First-principles data

Crystal  Symmetry  Case  Theory  Remark  Result
trigonal TaSi2  No. 153  Y_Ta center, substitution level 1/9  DFT (r2SCAN)  -  density of states within about 0.4 eV of the Fermi energy 0.254 states/eV per atom
trigonal Ti6ZnAs2  No. 157  Ti_Zn^0 center, 54-site supercell  r2SCAN+SOC  -  density of states within about 0.4 eV of the Fermi energy 0.729 states/eV per atom
cubic Ti3AlC  No. 221  Ge_C center, substitution level 1/8  DFT (r2SCAN)  -  density of states within about 0.4 eV of the Fermi energy 0.711 states/eV per atom
GeSiC3  Cm  Sn substituting for C (site 6 of 6), 1 in 18  DFT (LDA)  -  density of states within about 0.4 eV of the Fermi energy 0.114 states/eV per atom
tetragonal Ta3Mo5  No. 107  V_Ta^0 center (next to 8 Mo and 6 Ta), 32-site supercell  DFT (PBEsol)  -  density of states within about 0.4 eV of the Fermi energy 0.636 states/eV per atom
hexagonal Ni2Sn  No. 194  -  r2SCAN+rVV10  -  density of states within about 0.4 eV of the Fermi energy 0.580 states/eV per atom
trigonal YAgAl  No. 157  -  DFT (LDA)  -  density of states within about 0.4 eV of the Fermi energy 0.600 states/eV per atom
tetragonal DyOs2Si2  No. 139  -  DFT (r2SCAN)  -  density of states within about 0.4 eV of the Fermi energy 1.071 states/eV per atom; electron spin polarization in an energy window around E_F -51.70 %; maximum spin magnetic moment on a single atom 4.625 Bohr magnetons
tetragonal Hf2TaGe2  No. 127  V_Ta^0 center, 30-site supercell  TM  -  density of states within about 0.4 eV of the Fermi energy 0.471 states/eV per atom
triclinic ordered Sn0.5Si3Ge2.5C  No. 1  V_Si^0 center (site 2 of 6), 28-site supercell  HISS  -  density of states within about 0.4 eV of the Fermi energy 0.146 states/eV per atom
cubic WCrMn4  No. 216  Sb_Cr center, substitution level 1/4  DFT (LDA)  -  density of states within about 0.4 eV of the Fermi energy 1.363 states/eV per atom
cubic RhPd3  No. 221  -  DFT (PBEsol)  -  density of states within about 0.4 eV of the Fermi energy 1.651 states/eV per atom
rhombohedral Al4HfZr2C6  No. 160  -  DFT (r2SCAN)  -  density of states within about 0.4 eV of the Fermi energy 0.132 states/eV per atom
tetragonal Sr2Pd3AuGa4  No. 115  Li_Ga center (site 1 of 3), substitution level 1/16  N12  -  density of states within about 0.4 eV of the Fermi energy 0.495 states/eV per atom
monoclinic PtNi3Si4  No. 11  Zn_Si center (next to 6 Ni and 2 Si), substitution level 1/16  mBEEF  -  density of states within about 0.4 eV of the Fermi energy 0.254 states/eV per atom
rhombohedral AgCu  No. 166  Cd_Cu center, substitution level 1/16  DFT (PBEsol)  -  density of states within about 0.4 eV of the Fermi energy 0.303 states/eV per atom
orthorhombic Sc7Si2Te2  No. 44  P_Te center (7-fold site), substitution level 1/6  OFR2  -  density of states within about 0.4 eV of the Fermi energy 0.953 states/eV per atom
A15 Mo3Pt  Pm-3n  As substituting for Pt, 6.25% As  HSE12s  -  density of states within about 0.4 eV of the Fermi energy 0.790 states/eV per atom
tetragonal RhPdBi4  No. 123  -  DFT (r2SCAN)  -  density of states within about 0.4 eV of the Fermi energy 0.449 states/eV per atom
monoclinic WNi3Pt3Cu5  No. 8  -  DFT (r2SCAN)  doubtful: the average over energy may be far from the value at the Fermi level itself, and can even change the other way  density of states within about 0.4 eV of the Fermi energy 0.545 states/eV per atom
rhombohedral Mn5Al8  No. 160  vanadium-for-manganese substitution (next to 8 Al and 4 Mn), substitution level 1/10  DFT (PBEsol)  -  density of states within about 0.4 eV of the Fermi energy 0.742 states/eV per atom; electron spin polarization in an energy window around E_F -7.68 %; total magnetic moment per cell 3.047 Bohr magnetons; maximum spin magnetic moment on a single atom 1.389 Bohr magnetons
HfZrTi2Se8  C2/m  -  rev-vdW-DF2  -  density of states within about 0.4 eV of the Fermi energy 0.266 states/eV per atom
trigonal Ir2Cu3Al3  No. 156  -  HSEsol  -  density of states within about 0.4 eV of the Fermi energy 0.285 states/eV per atom
HfZrV4  F-43m  -  r2SCAN+SOC  -  density of states within about 0.4 eV of the Fermi energy 1.988 states/eV per atom